* Mo$_7$Ni in P2/m, no. 10: MACE-MPA-0 (machine-learned potential) energy of formation 0.1 eV/atom
* SbNO$_2$F$_6$ in Cmmm, no. 65: HSE06+D3 onset of strong absorption (10 per μm) 8.368 eV, reflectance at 589 nm 3.152 %, refractive index at 589 nm 1.432, extinction coefficient at 589 nm 0.000, refractive index at 193 nm 1.610, extinction coefficient at 193 nm 0.022